| Formula | Space group | Method | Remark | Mixing energy relative to InGaAl2P4 and ScGaAl2P4 in the Pm structure [meV/atom] |
|---|---|---|---|---|
| Sc2InGa3Al6P12 | P1 | DFT (r2SCAN) | doubtful: it includes the strain energy of another functional's geometry | 0.207 |